Computed values

Calculations on Mo(cyclo-CCHCHCHCH)(CH2CHCH2)(CO)2* → Mo(CH2CHCH2)(CO)2* + cyclo-CCHCHCHCH* on Mo(321) with rev-vdW-DF2 (remark: the saddle has no imaginary mode on a rigid slab) yield a Mo-C distance in the transition state (breaking bond) of 2.43 Å, a net Bader charge on the adsorbate in the transition state of -2.67 e and a zero-point correction to the forward barrier of 0.13 eV. With rev-vdW-DF2, we obtain for the reaction Mo(Cp)* + H* → Mo* + CpH* on Si-terminated tetragonal MoSi2(112) (remark: the saddle is only one stage's, and another may be higher; a much lower path may exist; DFT didn't follow the whole path) a Mo-C distance in the transition state (breaking bond) of 2.27 Å, a C-H distance in the transition state (forming bond) of 1.58 Å, a magnitude of the transition state's imaginary frequency (rigid slab) of 1014 cm-1, a net Bader charge on the adsorbate in the transition state of -0.58 e and a zero-point correction to the forward barrier of -0.14 eV.